Crystal, Symmetry, Case, Functional, Specific surface energy [J m⁻²]
SnTi2 (001) surface, "Cmcm, No. 63", film thickness 8.9 Å, r2SCAN+D3(BJ), 2.0